Crystal, Case, Theory, Remark, r(N–O) for the bond being broken [Å], Breaking-bond N-O MBO, d(Rh–O) of the forming bond [Å], Mayer bond order of the developing rhodium–oxygen bond
transition state of the gas-phase oxygen transfer Rh(MeCp) + N2O → RhO(MeCp) + N2, on the singlet potential energy surface, ωB97X-D3(BJ), spin-contaminated, 1.23, 1.54, 3.21, 0.09